Lu2RuHg (P4/mmm)
functional: DFT-r2SCAN
ΔEf: -0.6 eV atom⁻¹

Ag2SrAs2 (I4/mmm)
functional: DFT-r2SCAN
ΔEf: -0.5 eV atom⁻¹

LiAg3Br4 (P-43m)
functional: r2SCAN+rVV10
ΔEf: -0.7 eV atom⁻¹

TaHfB3 (Cmcm)
functional: DFT-PBEsol
ΔEf: -0.3 eV atom⁻¹

GaRhTh (P-62m)
functional: r2SCAN+rVV10
ΔEf: -1.0 eV atom⁻¹

MoVS3 (P21/m)
functional: DFT-r2SCAN
ΔEf: -1.0 eV atom⁻¹

SbAsO3 (Pbca)
functional: r2SCAN+rVV10
ΔEf: -1.4 eV atom⁻¹

ordered Cu2Se0.5S0.5 (C2221)
functional: DFT-r2SCAN
ΔEf: -0.1 eV atom⁻¹